Sr₂ScF₇ (P2₁/c) was studied in DFT (r2SCAN), where its electron effective mass for density of states calculations equals 29 mₑ, its 300 K effective density of conduction-band states NC equals 3.9e+21 cm^-3, its splitting between the lowest and second-lowest conduction bands equals 0.00 eV, its mdh* equals 30 mₑ, its effective DOS Nv (T = 300 K) equals 4.1e+21 cm^-3 and its VB1–VB2 splitting equals 0.00 eV.